{"compound": "AgO", "space_group": "P4_2/mmc, tetragonal", "system": "biaxially strained by -1.6% in the (001) plane", "method": "PBE", "density of states within about 0.2 eV of the Fermi level [states/eV per atom]": 0.462, "mean Fermi velocity [10⁵ m/s]": 3.435, "energy relative to the unstrained cell [meV/atom]": 2.570, "mean in-plane stress, positive in tension [GPa]": -1.583}
{"compound": "Mo3Fe3Ga2C2", "space_group": "P-4m2", "method": "WC", "density of states within about 0.2 eV of the Fermi level [states/eV per atom]": 0.841, "spin polarisation near the Fermi level [%]": -25.23, "largest spin moment on one atom [μB]": 1.736}